DFT results

bare (111) facet of bixbyite-structured Y<sub>2</sub>O<sub>3</sub>, ligand transfer O* + MoF6 → O-MoF5* + F*, which hands F to a top Y atom (originally bonded to 5 O), surface area of 1.94 nm² per cell by r2SCAN+rVV10 => interatomic F-Y distance in the activated complex (bond made by the reaction) 2.28 Å, interatomic Mo-O distance in the activated complex (bond made by the reaction) 1.73 Å, r(Mo-F) at the TS, bond broken 2.74 Å, lower bound on the magnitude of the transition-state imaginary frequency 91 cm-1